DFT results

| Formula | System | Functional | Remark | Core-level C 1s binding-energy shift (relative to C bonded to 3 H and Al in gaseous AlMeCl2, after adding the adsorbate-free surface's work function) [eV] | Initial-state part of the C 1s shift (relative to C bonded to 3 H and Al in gaseous AlMeCl2, after adding the adsorbate-free surface's work function) [eV] | Final-state (screening) part of the C 1s shift (relative to C bonded to 3 H and Al in gaseous AlMeCl2, after adding the adsorbate-free surface's work function) [eV] |
|---|---|---|---|---|---|---|
| clean TiN(100) | C atom (bonded to 3 H and Al) of intact adsorbed AlMeCl2, areal coverage of 0.86 per square nanometer | r2SCAN ΔSCF on r2SCAN+rVV10 geometries | not checked against measurements | -3.09 | -1.12 | -1.97 |